Calculated properties

Task: estimate the DFT-r2SCAN result for the (101) surface of SrPd2Si2 [I4/mmm] (ending in half a plane of Sr over Pd).
Answer: tensile surface stress averaged over directions 1.2 N/m

Task: estimate the DFT-r2SCAN result for cubic La2C3(100) [I-43d] (outermost layer a half-occupied layer of C, subsurface La2C).
Answer: tensile surface stress averaged over directions -0.1 N/m